Within r2SCAN+rVV10, the (301) surface of Ba3PdAs2 (space group Pnma) is found to have a surface energy of 0.7 J/m2. In₄Sb₃Se(101) surface (space group I4̄2m) was studied in r2SCAN+rVV10, where its surface energy equals 0.4 J/m2. Within HSE, BaTeS3 (space group Pnma) is found to have a calculated least direct gap of 2.91 eV and a calculated band gap with spin-orbit coupling of 2.64 eV. The (102) surface of In2SnBi (space group P4mm) was studied in RPBE, where its surface energy equals 0.2 J/m2. Within r²SCAN, the (112̄1) surface plane of ScFeGe (scandium iron germanide) (space group P6̄2m) is found to have an adsorption energy of whole CH4 in r2SCAN of -0.28 eV. Within r²SCAN, Li2CuAl2 (space group R-3m) is found to have a volume of 14 Å³/atom. BaBiO(BO₃) (space group Pna2₁) was studied in r²SCAN, where its volume equals 15 Å³/atom. Within GGA-PBEsol, Zr₃Zn₃N (zirconium zinc nitride) (space group Fd3̄m) is found to have a calculated band gap of 0.0 eV. Within r2SCAN+rVV10, CdI2-type VI₂ is found to have a largest atomic moment of 2.63 μB, a magnetisation of 0.00 T and a lead of parallel spins over the best other order of -7 meV per magnetic atom. Se-site Sb in SiSeS (space group P2₁/c) was studied in r2SCAN+rVV10, against HSE06's band edges, where its defect's donor level, below the conduction-band bottom equals 2.41 eV, its defect's acceptor level, above the valence-band top equals 2.41 eV and its defect's deepest level, from the nearer band edge equals 1.29 eV. Ca₂₄MnRu₅O₃₆ (calcium manganese ruthenium oxide) (space group P3̄) was studied in r²SCAN, where its largest atomic moment equals 2.50 μB, its magnetisation equals 0.01 T and its lead of parallel spins over the best other order equals -10 meV per magnetic atom. Within r²SCAN, Ti₄GeN₃(101̄2) surface (space group P6₃/mmc) is found to have a surface energy of 1.9 J/m2. Hf₈Sn₇O₃₂N (space group Fmmm) was studied in r2SCANh, where its density equals 7.97 g/cm³ and its energy above competing phases equals 251 meV/atom. intermetallic Pd₇In(114) surface (space group I4/mmm) was studied in r²SCAN, where its work function equals 5.0 eV. Co₄GaGe₃ (cobalt gallium germanide) (space group R3) was studied in OFR2, where its volume equals 12 Å³/atom. Within HSE, Rb₂NiAs₂ (rubidium nickel arsenide) (space group Cmcm) is found to have a calculated band gap of 1.6 eV.